First-principles data

[DFT-r2SCAN] amorphous InGaZnO4, O atom (neighbours Ga at 1.93 Å (which has 4 O), Zn at 1.96 Å (3 O), In at 2.13 Å (5 O), In at 2.48 Å (5 O); 2.03 Å from the defect) at an O vacancy (charge +2; the missing O was bonded to 2 In and 1 Zn; nearest metals In at 1.9 Å, In at 2.3 Å, Zn at 2.4 Å, Ga at 3.4 Å and Ga at 3.5 Å) (remark: not checked against measurements; a learned potential made the glass; includes a lasting rearrangement of the glass; without the cell's charged background, about 0.2 eV higher per unit of positive charge; with the core hole its sign may differ): initial-state O 1s binding-energy shift (relative to its element's mean in the defect-free film) = 0.91 eV, initial-state O 1s binding-energy shift (relative to the same atom without the defect) = 0.74 eV